First-principles data

1. Na2TlInBr4 [Imma]: HSE06 (remark: doubtful: it includes the strain energy of another functional's geometry) energy difference ΔE with respect to the P2/m arrangement having 46% dissimilar-atom pairs 2.250 meV atom⁻¹
2. K2SnHfSe4 [#2]: r²SCAN energy difference ΔE with respect to the P2/m arrangement having 46% dissimilar-atom pairs 141.9 meV atom⁻¹
3. Tl2YBiS4 [#65], P2/m chemical order, 62% hetero-pairs: HSE06 (remark: doubtful: it includes the strain energy of another functional's geometry) energy difference ΔE with respect to the P2/m arrangement having 46% dissimilar-atom pairs 339.7 meV atom⁻¹
4. Gd4SnPTe2 [#74], C2/m chemical order, 46% hetero-pairs: PET-OMat-S (machine-learned potential) energy difference ΔE with respect to the P2/m arrangement having 46% dissimilar-atom pairs -0.278 meV atom⁻¹
5. BaSr2MgTe4 [#65], P2/m chemical order, 62% hetero-pairs: HSE06 energy difference ΔE with respect to the P2/m arrangement having 46% dissimilar-atom pairs -39.01 meV atom⁻¹
6. Sr4As2ClBr [#74]: HSEsol (remark: doubtful: it includes the strain energy of another functional's geometry) energy difference ΔE with respect to the P2/m arrangement having 46% dissimilar-atom pairs 44.05 meV atom⁻¹
7. Sc4PAsBi2 [Cmmm], P2/m order with 62% unlike pairs: PBEsol energy difference ΔE with respect to the P2/m arrangement having 46% dissimilar-atom pairs 119.2 meV atom⁻¹